First-principles data

HSE06 predicts that a substitutional Cl impurity at the O site paired with a substitutional Li impurity at the Ga site in monoclinic gallium sesquioxide (charge +1, spin 1, on the Ga site with 4 O at a mean 1.84 Å and the O site with 3 Ga at a mean 1.91 Å, about Cs symmetry) has a spin population summed over all Cl atoms of 0.02 electrons, a spin population summed over all Ga atoms of -0.04 electrons, a spin population summed over all Li atoms of -0.01 electrons and a spin population summed over all O atoms of 2.03 electrons. HSE06 predicts that a substitutional Cl impurity at the O site paired with a substitutional Ta impurity at the Zr site in monoclinic zirconium(IV) oxide [P2_1/c, no. 14] (charge 0, spin 1, on the O site with 3 Zr at a mean 2.09 Å, about C1 symmetry) has a spin population summed over all Cl atoms of 0.06 electrons, a spin population summed over all O atoms of 0.49 electrons, a spin population summed over all Ta atoms of 1.21 electrons and a spin population summed over all Zr atoms of 0.25 electrons.